Task: estimate the r2SCAN+rVV10//rev-vdW-DF2 result for MoCp(CO)2(NO) adsorbed on Mo(110) precovered with 1.1 (Cp) per nm² (cell cross-section 1.75 nm^2) (remark: the same calculation in rev-vdW-DF2 missed its lab check on clean surfaces; it may split as it lands).
Answer: surface binding energy of the adsorbate, Eb (negative if bound) -6.87 eV

Q: What does ωB97M-V//r2SCAN+rVV10 give for Pt(MeCp)Me3 adsorbed on bare anatase TiO2(101) (0.86 intact molecules per nm²) (remark: not checked against measurements)?
A: The adsorption energy, negative when adsorption is favourable is -0.94 eV.

Task: estimate the r2SCAN+rVV10 result for acetic acid adsorbed on hydroxylated bixbyite Y2O3(111), with 3.1 bridging OH per nm² (0.52 intact molecules per nm²) (remark: not checked against measurements; at best metastable, as a reacted form is lower in r2SCAN+rVV10).
Answer: adsorption energy, negative when adsorption is favourable -1.50 eV

Task: estimate the rev-vdW-DF2//r2SCAN+rVV10 result for MoCl5 adsorbed on fluorinated monoclinic HfO2(-111), with 18.3 F per nm² (coverage 0.76 per nm², intact) (remark: not checked against measurements; the surface is metastable, as it has a lower form; a bond of the surface opens).
Answer: adsorption energy, negative when adsorption is favourable -0.56 eV

Task: estimate the optB88-vdW//rev-vdW-DF2 result for CH3NHCHCH2 adsorbed on Rh(111) (remark: the same calculation in rev-vdW-DF2 missed its lab check).
Answer: surface binding energy of the adsorbate, Eb (negative if bound) -1.95 eV and E_f [CH₄(g)/NH₃(g)/H₂(g) reference] 1.61 eV

Q: What does rev-vdW-DF2//r2SCAN+rVV10 give for BEt3 adsorbed on α-cristobalite SiO2(101) with 4.9 single silanols per nm² (0.61 intact molecules per nm²) (remark: the same calculation in r2SCAN+rVV10 missed its lab check)?
A: The adsorption energy, negative when adsorption is favourable is -0.46 eV.

Q: What does rev-vdW-DF2 give for O₂ adsorbed on Ru/Si-terminated CsCl-type RuSi(110) (remark: this method missed its lab check)?
A: The surface binding energy of the adsorbate, Eb (negative if bound) is -1.60 eV and the formation energy w.r.t. H₂O(g) + H₂(g) is 3.25 eV.

Task: estimate the RPBE-D3//r2SCAN+rVV10 result for MeOH adsorbed on Si0.5Ge0.5(100)-(2×1), with one Cl on each dimer atom (0.82 intact molecules per nm²) (remark: not checked against measurements; one random arrangement of the alloy).
Answer: adsorption energy, negative when adsorption is favourable -0.18 eV

Task: estimate the r2SCAN+rVV10//rev-vdW-DF2 result for HCl adsorbed on Al-terminated θ-CuAl2(001) precovered with 5.5 Cl per nm² (1.46 nm² cell) (remark: the same calculation in rev-vdW-DF2 missed its lab check on clean surfaces; an adsorbed state may be short-lived).
Answer: surface binding energy of the adsorbate, Eb (negative if bound) -0.39 eV

Q: What does rev-vdW-DF2 give for SiBr₃CH₃/TiSi(210) (Si termination, lattice parameters b < c < a) (remark: this method missed its lab check)?
A: The surface binding energy of the adsorbate, Eb (negative if bound) is -0.77 eV and the formation energy relative to CH₄(g), SiH₄(g), HBr(g) and H₂(g) is -3.02 eV.

Q: What does RPBE//rev-vdW-DF2 give for atomic Cl adsorbed on Ni/Si-terminated NiSi(111) precovered with 6.9 Cl per nm² (cell cross-section 1.16 nm^2) (remark: the same calculation in rev-vdW-DF2 missed its lab check on clean surfaces; the layer rearranges into a higher form than its reference, and a lower one may exist)?
A: The surface binding energy of the adsorbate, Eb (negative if bound) is -2.40 eV and the E_ads − E_ads(clean surface), positive if weaker is 1.05 eV.

Task: estimate the rev-vdW-DF2//r2SCAN+rVV10 result for Cl* on Si(100)-(2×1) (1 NH₂ + 1 H per dimer, all NH₂ on the same side of the row) (coverage of 0.85 nm⁻²) (remark: not checked against measurements; a self-trapped state could be lower; the gap nearly closes, so it's sensitive to the cell and method; a bond of the surface opens).
Answer: adsorption energy, negative when adsorption is favourable -2.29 eV and E_ads (vs. ½ Cl₂) -0.87 eV